First-principles data

r2SCAN+rVV10 run on CaTiO3 crystallized in a perovskite lattice, (001) film clamped to the lattice of SrRuO3, space group Pmn21 (remark: not checked against measurements) finished: mean bond length of Ca = 2.490 Å, shortest bond of Ca = 2.303 Å, effective coordination number of Ca = 7.6, largest displacement of Ca from its ideal site = 0.28 Å, mean bond length of Ti = 1.942 Å, shortest bond of Ti = 1.874 Å
r2SCAN+rVV10 run on CaSnO3 (hexagonal, 4H polytype), SG P31c, σij = 0 (remark: not checked against measurements; the 4H hexagonal cell's phonons weren't tested) finished: mean bond length of Ca = 2.361 Å, effective coordination number of Ca = 5.6, mean bond length of Sn = 2.077 Å, effective coordination number of Sn = 5.9
r2SCAN+rVV10 run on perovskite CaTiO3 with 1 Ti replaced by Ta and 1 O by N in a supercell of 8 formula units, most stable of the configurations tested, unstressed, P1 space group (remark: not checked against measurements) finished: mean bond length of Ca = 2.466 Å, shortest bond of Ca = 2.318 Å, effective coordination number of Ca = 7.6, largest displacement of Ca from its ideal site = 0.29 Å, mean bond length of Ti = 1.957 Å, shortest bond of Ti = 1.896 Å
r2SCAN+rVV10 run on perovskite CaTiO3 with 2 Y for Ti and 1 O vacancy in 8 formula units, lowest arrangement found, stress-free, space group P1 (remark: not checked against measurements) finished: mean bond length of Ca = 2.440 Å, shortest bond of Ca = 2.232 Å, effective coordination number of Ca = 6.6, largest displacement of Ca from its ideal site = 0.47 Å, mean bond length of Y = 2.211 Å, shortest bond of Y = 2.138 Å